Simulation summary

Meep, on r2SCAN with the gap of HSE06 run on Ba9O25Pb16S14Se2Ti2Zr6 (space group No. 42), gap: HSE06, wavelength: 325, period: 89, width: 27, height: 134 finished: wire-grid polarizer extinction ratio at 325 nm = 30.3 dB, TM transmittance of the wire-grid polarizer at 325 nm = 64 %